Simulation summary

orthorhombic AlCu3 [Pmmn, no. 59], isolated Na solute atom by r2SCAN meta-GGA → heat of solution of Na 1.52 eV, heat of solution of Na at saturation 1.52 eV, change of volume by one atom of Na 5.3 Å³, binding energy of Na with a vacancy 0.34 eV